DFT results

We ran MS1 on the neutral Pt vacancy (V_{Pt}) (site 1 of 3) in TiPt3Si6 [P3m1] (30-atom cell) and found that its density of states within about 0.4 eV of the Fermi energy is 0.369 states/eV per atom. We ran r2SCAN+SOC on a neutral native Ca interstitial (Ca_{i}) in Ca3MgIn12 [P4/mmm] (32-atom cell) and found that its density of states within about 0.4 eV of the Fermi energy is 0.428 states/eV per atom. When an As-on-Mn substitution (As_{Mn}) in Heusler MnCo2Ge (1 in 8) is calculated with DFT-PBEsol, the density of states within about 0.4 eV of the Fermi energy is 0.419 states/eV per atom, the electron spin polarization in an energy window around EF is 42.33 %, the M_tot per cell is 38 μB and the highest spin magnetic moment among all atomic sites is 3.090 μB. We ran mTASK on Nb substituting for V (site 1 of 2) in CaV3Sb4 [Fmmm] (1 in 12) and found that its density of states within about 0.4 eV of the Fermi energy is 0.682 states/eV per atom. When a Zn-on-Ag substitution (Zn_{Ag}) in Au6Ag [P4/mmm] (1 in 4) is calculated with HSE12s, the density of states within about 0.4 eV of the Fermi energy is 0.218 states/eV per atom. When the neutral Mg vacancy (V_{Mg}) (site 3 of 3) in CaMg5Sc4 [P4/mmm] (40-atom cell) is calculated with OFR2, the density of states within about 0.4 eV of the Fermi energy is 1.084 states/eV per atom. We ran DFT-r2SCAN on Ga substituting for Al in CaScAu4Al2 [R-3m] (1 in 8) and found that its density of states within about 0.4 eV of the Fermi energy is 0.385 states/eV per atom. We ran DFT-r2SCAN on FeCo7 [Fm-3m] and found that its density of states within about 0.4 eV of the Fermi energy is 0.656 states/eV per atom, its electron spin polarization in an energy window around EF is -62.98 % and its highest spin magnetic moment among all atomic sites is 2.920 μB. We ran r2SCAN+SOC on an Au-on-Cu substitution (Au_{Cu}) in Nb4CuSi [P4/mcc] (1 in 4) and found that its density of states within about 0.4 eV of the Fermi energy is 0.829 states/eV per atom. When TiRuRhIn [F-43m] is calculated with DFT-PBEsol, the density of states within about 0.4 eV of the Fermi energy is 0.261 states/eV per atom. We ran DFT (LDA) on an In-on-Sn substitution (In_{Sn}) in Ba3LaSn2O9 [P-3m1] (1 in 4) and found that its density of states within about 0.4 eV of the Fermi energy is 0.701 states/eV per atom. We ran DFT-r2SCAN on a Nb-on-Ta substitution (Nb_{Ta}) in TaPt2Se6 [P-3m1] (1 in 4) and found that its density of states within about 0.4 eV of the Fermi energy is 0.244 states/eV per atom. When Ba2ZrFeO6 [Fm-3m] is calculated with DFT-PBEsol, the density of states within about 0.4 eV of the Fermi energy is 0.324 states/eV per atom, the electron spin polarization in an energy window around EF is -95.30 % and the highest spin magnetic moment among all atomic sites is 1.619 μB. When Mg3FeO4 [Pm-3m] is calculated with DFT-PBEsol, the density of states within about 0.4 eV of the Fermi energy is 0.371 states/eV per atom, the electron spin polarization in an energy window around EF is -76.72 %, the highest spin magnetic moment among all atomic sites is 3.493 μB and the mixing energy relative to FeO and MgO in the Fm-3m structure is 34.98 meV/atom. When Ti6ZnSn [Pm-3] is calculated with DFT-r2SCAN, the density of states within about 0.4 eV of the Fermi energy is 1.269 states/eV per atom. We ran DFT-r2SCAN on a Ge-on-C substitution (Ge_{C}) (site 3 of 5) in W2TiSi2C5 [R3m] (1 in 20) and found that its density of states within about 0.4 eV of the Fermi energy is 0.367 states/eV per atom.